Computed values

When substitutional Al on the Hf site neighboring an O monovacancy in monoclinic HfO2 in P21/c (charge 0, spin 1/2, on the O site with 3 Hf at a mean 2.08 Å, about C1 symmetry, nucleus: O with 3 Hf at 2.05 to 2.13 Å, 4.51 Å from the atom with the most spin) is calculated with r²SCAN on HSE06 geometries (remark: in a test radical the isotropic part was over 25% off the all-electron value), the ¹⁷O isotropic hyperfine coupling constant is -15.2 MHz and the axial component of the ¹⁷O hyperfine tensor, (A∥ − A_iso)/2 is -4.45 MHz.

We ran DD-PBE0 on HSE06 geometries on substitutional Mg on the Si site neighboring an O monovacancy in α-quartz O2Si (charge +1, spin 1/2, about C1 symmetry, nucleus: O with 1 Si at 1.67 Å and 1 Mg at 1.96 Å, with the most spin) (remark: HSE06, which gave the structure, may spread the hole too far) and found that its ¹⁷O isotropic hyperfine coupling constant is -57.8 MHz, its axial component of the ¹⁷O hyperfine tensor, (A∥ − A_iso)/2 is -136 MHz, its ¹⁷O NQCC is -15.5 MHz and its Voronoi spin population of the atom is 0.920 electrons.